Simulation summary

formula, case, functional, remark, mean length of the stretching bonds [Å]
OH-terminated α-cristobalite SiO2(101) with 4.9 single Si-OH groups per nm², "band of the symmetric N-C stretch of CH3 bonded to N (mixed with the torsion of OH bonded to Si; the lower in wavenumber of 2 such; one mode per cell) at the reacting site after the step O-SiMe3* + SiH(NMe2)3 → O-SiH(NMe2)2* + SiMe3(NMe2) (earlier: SiMe3(NMe2) binds at O-H and loses NMe2 as HNMe2), 1.6 nm² cell", PBEsol, the product may have lower forms, 1.466